[PET-MAD-S 1.6 (machine-learned potential)] trigonal Zn3MgO4(11-20) slab (space group P3m1, no. 156), d_slab = 6.6 Å: surface energy γ = 1.3 J/m2
[r2SCAN] tetragonal rutile vanadium(IV) oxide(001) slab, d_slab = 5.6 Å (remark: doubtful: it includes the strain energy of another functional's geometry): surface energy γ = 1.3 J/m2
[PBEsol] rhombohedral BiTlSeTe(11-20) slab (space group R3m, no. 160), d_slab = 6.5 Å: surface energy γ = 0.5 J/m2
[r2SCAN] AgHF2 (space group R-3m), (10-10) surface, 7.8 Å film: surface energy γ = 0.4 J/m2
[PBE] antifluorite diiridium phosphide(111) slab, d_slab = 6.5 Å: surface energy γ = 1.8 J/m2
[PBE] tetragonal AgInTe2(100) slab (space group P-421m, no. 113), d_slab = 3.7 Å: surface energy γ = 0.2 J/m2
[MEAM (force field)] monoclinic PdCo6(100) slab (space group C2/m, no. 12), d_slab = 7.8 Å: surface energy γ = 2.3 J/m2
[PET-OMat-S (machine-learned potential)] trigonal Al2NP(11-20) slab (space group P3m1, no. 156), d_slab = 7.0 Å: surface energy γ = 0.4 J/m2
[PBE] cubic SrTe2(001) slab (space group Pa-3, no. 205), d_slab = 11.9 Å: surface energy γ = 0.2 J/m2
[r2SCAN] MnPdGe (space group P-62m), (10-10) surface, 10.2 Å film (remark: doubtful: it includes the strain energy of another functional's geometry): surface energy γ = 1.3 J/m2
[PBE] monoclinic Al8LaK(010) slab (space group C2/m, no. 12), d_slab = 4.4 Å: surface energy γ = 0.8 J/m2
[PET-OMAD-S (machine-learned potential)] face-centered cubic elemental magnesium(001) slab, d_slab = 15.8 Å: surface energy γ = 0.7 J/m2 [experiment: Mg (P63/mmc): mean surface energy = 0.79 J/m²]